Simulation summary

wurtzite AlN, B$_{Al}$-Si$_{Al}$ associate, charge -1, C1 symmetry, atom: the defect's B, with 3 N and 2 Al as neighbours | r²SCAN | maximum eigenvalue of the atom's 3×3 on-site Hessian block (all other atoms frozen) 19.4 eV/Å² | self-force constant along the middle principal axis with the rest of the lattice frozen 15.2 eV/Å² | minimum principal value of the onsite force-constant tensor Φ$_{ii}$ (all other atoms clamped) 13.7 eV/Å²
α-Al$_{2}$O$_{3}$, C$_{Al}$-La$_{Al}$ associate, charge +2, C1 symmetry, atom: the defect's C, with 3 O as neighbours | r²SCAN | maximum eigenvalue of the atom's 3×3 on-site Hessian block (all other atoms frozen) 70.6 eV/Å² | self-force constant along the middle principal axis with the rest of the lattice frozen 67.2 eV/Å² | minimum principal value of the onsite force-constant tensor Φ$_{ii}$ (all other atoms clamped) 23.3 eV/Å²
4H-CSi, Al$_{Si}$-O$_{i}$ associate, 4H polytype, charge 0, Cs symmetry, atom: the defect's O, with 1 C, 1 Si and 1 Al as neighbours | r²SCAN | maximum eigenvalue of the atom's 3×3 on-site Hessian block (all other atoms frozen) 49.8 eV/Å² | self-force constant along the middle principal axis with the rest of the lattice frozen 25.2 eV/Å² | minimum principal value of the onsite force-constant tensor Φ$_{ii}$ (all other atoms clamped) 5.33 eV/Å²
diamond cubic Si (Fd-3m), Pt on Si's site next to interstitial Li, charge +1, C3v symmetry, atom: the defect's Li, with 9 Si and 1 Pt as neighbours | r²SCAN (remark: the ground state's spin is unsure) | maximum eigenvalue of the atom's 3×3 on-site Hessian block (all other atoms frozen) 4.79 eV/Å² | self-force constant along the middle principal axis with the rest of the lattice frozen 4.37 eV/Å² | minimum principal value of the onsite force-constant tensor Φ$_{ii}$ (all other atoms clamped) 4.35 eV/Å²